Formula  Method  Remark  Migration energy of the W–vacancy pair on Mo sites along [1-10] [eV]  Migration energy of the W–vacancy pair on Mo sites along [11-4] [eV]  Diffusion barrier of the W interstitial or interstitialcy along [1-10] [eV]  Diffusion barrier of the W interstitial or interstitialcy along [11-4] [eV]
W diffusion along the Σ9 (221)[1-10] STGB in bcc Mo  RPBE  the same calculation in r2SCAN missed its lab check  1.55  2.08  0.91  2.39